{"compound": "SiH₃I(ads) on HfSi(210) (Si-term., b < c < a)", "method": "r2SCAN+rVV10//rev-vdW-DF2", "remark": "the same calculation in rev-vdW-DF2 missed its lab check on binding energies; some starts fell apart, so it may be short-lived", "harmonic free energy of adsorption at 10 Pa (200 °C) [eV]": -0.81, "harmonic free energy of adsorption at 10 Pa (300 °C) [eV]": -0.55, "harmonic free energy of adsorption at 10 Pa (400 °C) [eV]": -0.30}
{"compound": "surface reaction Ru(CH₂CHCHCH₂)(CO)₃* + O* ⟶ Ru(CH₂CHCHCH)(CO)₃* + OH* on the Ru(0001) slab", "method": "optB88-vdW//rev-vdW-DF2", "remark": "this method puts whole depositions too far uphill", "reaction energy (each species adsorbed separately) [eV]": 0.44}
{"compound": "non-crystalline InGaZnO₄ formed by cooling at 270 kelvin per picosecond", "system": "Ga atom (bonded to 4 O; 2.69 Å from the defect) at an O vacancy holding one H (charge -1; as H on metal; the missing O was bonded to 1 In, 1 Ga and 1 Zn; nearest metals Zn at 1.6 Å, In at 2.0 Å, Ga at 2.5 Å, Zn at 3.1 Å and Zn at 3.5 Å)", "method": "LAK on r2SCAN geometries", "remark": "such values missed their lab check; a learned potential made the glass; it may ionize in a larger cell; metals trap two of the electrons, and in HSE06 such forms are almost never as stable as charge +1; includes a lasting rearrangement of the glass", "quadrupole coupling C_Q of ⁷¹Ga [MHz]": -15.8}
{"compound": "otherwise H-covered Si(110)", "system": "reaction GeH4(g) → GeH3* + H* (dissociative adsorption; GeH3 goes to the Si atom and H to the Ge atom) at two bonded surface atoms (bare Si and bare Ge), 1.25 nm² cell", "method": "rev-vdW-DF2//r2SCAN+rVV10", "remark": "r2SCAN+rVV10 missed its lab check on barriers; a lower path may exist; one fragment hasn't reached its own site", "activation barrier (from the adsorbed state) [eV]": 0.58, "transition-state energy (relative to the separated reactants) [eV]": 0.25, "overall barrier (largest rise from any state to a later one) [eV]": 0.58}
{"compound": "hexagonal wurtzite ZnO(0001) surface hydroxylated with 5.6 bridge-bonded OH per nm²", "system": "reaction O-H* + Hf(NEtMe)4 → O-Hf(NEtMe)3* + HNEtMe (first ligand exchange), surface supercell of 1.08 nm²", "method": "rev-vdW-DF2//r2SCAN+rVV10", "remark": "r2SCAN+rVV10 missed its lab check on barriers; crowded by its periodic images; other bonds change too; the polar slab has an unscreened field", "activation barrier (from the start of the path) [eV]": 0.20, "transition-state energy (relative to the separated reactants) [eV]": -2.23, "reverse barrier (from the adsorbed products) [eV]": 0.65}
{"compound": "a-In–Ga–Zn–O with cation ratio In:Ga:Zn = 2:2:1", "system": "O atom (bonded to 1 In and 2 Zn at 1.90 to 2.09 Å), sample 7, generated by quenching, no defect introduced", "method": "LAK on r2SCAN geometries", "remark": "such values missed their lab check; a learned potential made the glass", "quadrupole coupling C_Q of ¹⁷O [MHz]": 4.86}
{"compound": "gas-phase reaction e + CoCl(NH₂) → Co(NH₂) + Cl⁺ + 2e", "method": "CCSD(T)//ωB97X-D3(BJ)", "remark": "not checked against measurements", "thermochemical threshold energy at 0 K [eV]": 17.50}
{"compound": "gas-phase dissociation TiCl2(NEt2) → TiCl2 + NEt2", "method": "PBE0-D3(BJ)//ωB97X-D3(BJ)", "remark": "not checked against measurements", "bond dissociation energy at 0 K [eV]": 3.35}
{"compound": "process e⁻ + MgCl(SH) → MgCl + SH⁻ (dissociative attachment, gas phase)", "method": "r2SCAN-D4//ωB97X-D3(BJ)", "remark": "not checked against measurements", "thermochemical threshold energy at 0 K [eV]": 1.21}
{"compound": "the reaction CH3C(CH)CH2* → CH3C(CH)CH* + H* on N-terminated ε-TaN(10-11)", "method": "harmonic transition-state theory on r2SCAN+rVV10//rev-vdW-DF2", "remark": "the same calculation in rev-vdW-DF2 missed its lab check on barriers", "log10 of the forward rate constant in s⁻¹ (200 °C)": 6.7, "log10 of the forward rate constant in s⁻¹ (300 °C)": 7.8, "log10 of the forward rate constant in s⁻¹ (400 °C)": 8.7, "log10 of the backward rate constant in s⁻¹ (300 °C, per site at unit coverages)": 2.1}
{"compound": "hydroxylated β-Ga₂O₃(010) with 5.8 terminal and 5.8 bridging OH/nm²", "system": "reaction OH* + aniline → NHPh* + H2O (surface group's replacement), surface supercell of 1.37 nm²", "method": "r2SCAN+rVV10", "remark": "not checked against measurements; a higher saddle may lie on the way; the barrier may be largely the molecule's release from another site", "activation barrier (from the adsorbed state) [eV]": 1.04, "transition-state energy (relative to the separated reactants) [eV]": -0.31, "reverse barrier (from the adsorbed products) [eV]": 0.07, "overall barrier (largest rise from any state to a later one, desorption included) [eV]": 1.57}
{"compound": "Cu (111), bare", "system": "tricarbonyl(trimethylenemethane)ruthenium adsorbed on a full inhibitor layer of trichloro(propyl)silane (bound by Si(nPr)Cl3 → SiC3H7Cl2* + Cl*; 2.0 per nm²), less one molecule per cell,, supercell area of 1.48 nm²", "method": "transition-state theory on rev-vdW-DF2//r2SCAN+rVV10", "remark": "not checked against measurements; with estimated vibrations", "Arrhenius activation energy of molecular desorption (250 °C) [eV]": 0.61, "log10 of the rate constant of molecular desorption in s⁻¹ (150 °C)": 10.4, "log10 of the rate constant of molecular desorption in s⁻¹ (250 °C)": 11.8, "log10 of the rate constant of molecular desorption in s⁻¹ (350 °C)": 12.7}
{"compound": "3-layer MoS₂ with AbA CaC AcA stacking", "system": "sites labeled bottom to top, uppercase for anions and lowercase for cations", "method": "HSE06-D3(BJ) on r2SCAN+rVV10 geometries", "remark": "not checked against measurements", "electrostatic potential step (vacuum above minus below) [mV]": 50.8, "out-of-plane 2D polarization (positive upward) [pC/m]": 0.450}
{"compound": "zinc-blende AlP", "space_group": "F-43m", "system": "Cl on P's site, charge +2", "method": "HSE06 (partly with r2SCAN force constants) + T-matrix", "remark": "not checked against measurements; the defect's scattering is probably a little low; a weak resonance can come from the cell's size", "resonant phonon-scattering frequency [THz]": 2.5}
{"compound": "Ce-doped polar orthorhombic (Pca2_1) HfO₂ with Ce on 6.25% of cation sites, the dopants filling adjacent cation planes normal to the polar phase's c axis in turn", "system": "fully relaxed Hf₃₀Ce₂O₆₄ supercell, single-domain, x_1 along the long axis and x_3 along P, with P referenced to fluorite", "method": "LDA", "remark": "not checked against measurements", "elastic constant C44 [GPa]": 93, "elastic constant C55 [GPa]": 95, "elastic constant C66 [GPa]": 136}
{"compound": "the reaction Si3H8* → SiH3SiH2SiH2* + H* on Si-terminated IrSi(011) (axes b < a < c)", "method": "rev-vdW-DF2", "remark": "this method missed its lab check; it probably has a faster way to split; no saddle was found on the path; the top lies below the separated reactants or products", "energy of the proposed path's top above the adsorbed reactant [eV]": -0.01, "energy of the proposed path's top relative to the gas-phase reactant [eV]": -0.60}
{"compound": "gas-phase reaction SiF3 → SiF2 + F", "method": "ωB97M-V//PBE0-D3(BJ)", "bond dissociation enthalpy at 298 K [kJ/mol]": 415.7, "Gibbs energy of reaction at 298 K and 1 bar [kJ/mol]": 376, "Gibbs energy of reaction at 500 K and 1 bar [kJ/mol]": 349, "Gibbs energy of reaction at 700 K and 1 bar [kJ/mol]": 322}
{"compound": "gaseous La(vinyl)Cl2", "system": "name: dichloro(vinyl)lanthanum", "method": "binary-encounter-Bethe (BEB) theory on Hartree-Fock orbitals with an ωB97M-V threshold", "remark": "not checked against measurements; Hartree-Fock's electronic state may differ from DFT's", "electron-impact ionization rate coefficient (Maxwellian electrons, kT = 2 eV) [m³/s]": 4.5e-16, "electron-impact ionization rate coefficient (Maxwellian electrons, kT = 3 eV) [m³/s]": 3.8e-15, "electron-impact ionization rate coefficient (Maxwellian electrons, kT = 5 eV) [m³/s]": 2.4e-14, "electron-impact ionization rate coefficient (Maxwellian electrons, kT = 10 eV) [m³/s]": 1.2e-13}
{"compound": "fully strained (unrelaxed in-plane) epitaxial Al layer on Fe(100)", "system": "2 ML film", "method": "r2SCAN+rVV10", "work function [eV]": 4.33, "shortest distance from the first layer to substrate Fe [Å]": 2.49, "Bader charge per atom of the first layer [e]": 0.96, "magnitude of the top layer's Hirshfeld spin moment per atom [μB]": 0.08}
{"compound": "HCHO adsorbed on Al-terminated theta-CuAl₂(001)", "method": "optB88-vdW//rev-vdW-DF2", "remark": "the same calculation in rev-vdW-DF2 missed its lab check", "adsorption energy (negative if bound) [eV]": -2.63, "formation energy (against CH4(g), H2O(g) and H2(g)) [eV]": -0.36}
{"compound": "HNEtMe adsorbed on bare monoclinic ZrO2(-111)", "system": "molecular adsorption, coverage 0.75 nm⁻²", "method": "HSE06-D3//r2SCAN+rVV10", "adsorption energy (negative if bound) [eV]": -1.62}
{"compound": "gas-phase reaction Ni(CO)3(thf) → Ni(CO)2(thf) + CO", "system": "thf: tetrahydrofuran", "method": "CCSD(T)//PBE0-D3(BJ)", "bond dissociation enthalpy at 298 K [kJ/mol]": 114.2}
{"compound": "(0001) surface of β-Si₃N₄ with 6.0 OH and 6.0 NH groups per square nanometre", "system": "reaction O-H* + Hf(NMe2)4 → O-Hf(NMe2)3* + HNMe2 (Hf(NMe2)4 = tetrakis(dimethylamido)hafnium) at a full inhibitor layer of bis(dimethylamino)dimethylsilane (bound by SiMe2(NMe2)2 + H* → SiC4H12N* + C2H7N; 2.0 per nm²), supercell area of 1.50 nm²", "method": "ωB97M-V//r2SCAN+rVV10", "remark": "not checked against measurements; a higher saddle may lie on the way; from a constrained structure, not a true saddle; the slab has a lower form", "transition-state energy (relative to the separated reactants) [eV]": 1.61, "activation barrier (from the adsorbed state) [eV]": 2.26, "shift of the transition-state energy by the inhibitor (inhibited less uninhibited surface, each at its best site) [eV]": 2.47}
{"compound": "a-HfO₂ with a surface OH coverage of 6.7 per nm²", "system": "reaction O-H* + MoCl5 → O-MoCl4* + HCl at a full inhibitor layer of butanethiol (bound by BuSH + OH* → C4H9S* + H2O; 3.3 per nm²), supercell area of 1.19 nm²", "method": "r2SCAN+rVV10", "remark": "not checked against measurements; one patch of a glass that a learned potential made", "reaction energy (from the separated reactants to the separated products) [eV]": 0.33}